Simulation summary

With LAK on r2SCAN geometries, we obtain for a Ga atom (with a share of the trapped electrons; neighbours O at 1.85, 1.88 and 2.02 Å; nearest metal In at 2.88 Å; 1.4 Å from the defect) at an O vacancy (charge 0; the missing O was bonded to 2 In and 1 Ga; nearest metals Ga at 1.4 Å, In at 1.7 Å, In at 2.3 Å, Ga at 3.3 Å and Zn at 3.8 Å) in low-density non-crystalline InGaZnO4 (mass density 4.75 g/cm³) (remark: such values missed their lab check; a learned potential made the glass) a NQCC C_Q for Ga-71 of 26.0 MHz and a quadrupole asymmetry parameter η of 0.40.